First-principles data

neptunium iron silicide (NpFe2Si2) [I4/mmm, no. 139] | PBEsol | net spin moment 0.5 μ_B/atom